Simulation summary

We ran GGA-PBE on AlN (under uniaxial strain of -1.5% in the [11-20] direction) and found that its energy relative to the unstrained cell is 2.467 meV/atom and its uniaxial stress, positive in tension is -4.884 GPa.
We ran GGA-PBE on Li2TaNbO6 (R3) (+3% biaxial strain in the (0001) plane, other dimensions held) and found that its energy relative to the unstrained cell is 18.26 meV/atom and its mean in-plane stress, positive in tension is 8.421 GPa.